Calculated properties

Within r2SCAN+rVV10, atomic H adsorbed on amorphous SiO2 with 4.1 Si-CH3 per nm² (surface coverage 0.69 /nm²) (remark: one small patch, and a learned potential made the glass; at best metastable, as a reacted form is lower in r2SCAN+rVV10) is found to have a deformation energy of the substrate of 0.00 eV, an interaction energy of the deformed adsorbate and surface of -0.09 eV, a nonlocal dispersion contribution to the adsorption energy of -0.05 eV, a change in zero-point energy upon adsorption of 0.04 eV and a highest adsorbate harmonic frequency of 319 cm⁻¹.